HSE06 predicts that a sheet of VOBr has a magnetic moment per atom of 0.67 μB per atom.

PBE+U gives V3K2O8 (#100) a magnetic moment per atom of 0.08 μB per atom.

PBEsol gives Ni5Co3B4 (#38) (ε_biax = -3% in the (001) plane) a magnetic moment per atom of 0.14 μB per atom.

MS2 gives Ag2CoSnS4 (I-42m) a magnetic moment per atom of 0.37 μB per atom.

PBE+U predicts that Au2CoGeO4 (Pc) has a magnetic moment per atom of 0.00 μB per atom.

MS2 predicts that CrZrN2 (P4/mmm) has a magnetic moment per atom of 0.65 μB per atom.

PBE gives cubic MnKF3 (AFM, alternating (001) planes) a magnetic moment per atom of 0.00 μB per atom.

PBE predicts that Cu9MnBaAs4 (#12) has a magnetic moment per atom of 0.24 μB per atom.